Calculated properties

According to TASK, an N vacancy near the interface of Si3N4 on the polar faces of Al0.25Ga0.75N (2.3 Å into the amorphous Si3N4 from interface 2, the N face, (000-1), of Al0.25Ga0.75N against Si3N4, at a site bonded to 3 Si) (remark: one site in one model; one charge is only metastable; the glass itself may hold the carrier; the defect moves or rebonds away from this site; not converged with the cell's size; the same calculation in HSE06 missed its lab check) has a -1/-3 CTL relative to the Al0.25Ga0.75N VBM of 4.65 eV and a -2/-3 CTL relative to the Al0.25Ga0.75N VBM of 3.99 eV.

At the DFT (r2SCAN) level, an H interstitial near the Al2O3/Al0.25Ga0.75N(0001) interface (in a-Al2O3, 1.2 Å from interface 1 with the Ga face (0001) of Al0.25Ga0.75N, relaxed with 1 O bond(s) at charge +1 and 1 Al bond(s) at charge -1) (remark: one site in one model; a metastable level in HSE06; the H stays a proton, with its electrons on the stack's own atoms; its depth differs with its charge; the same calculation in HSE06 missed its lab check) shows a 0/-1 CTL relative to the Al0.25Ga0.75N VBM of 2.25 eV.

According to HISS, an N DB with three Ga back bonds near the SiO2/Al0.25Ga0.75N interfaces on the polar faces (depth 1.1 Å in the Al0.25Ga0.75N, N-polar (000-1) face against SiO2, interface 2) (remark: one site in one model; the defect moves or rebonds away from this site; not converged with the cell's size; the same calculation in HSE06 failed its lab check on Si and SiC) has a +1/0 CTL relative to the Al0.25Ga0.75N VBM of 1.91 eV.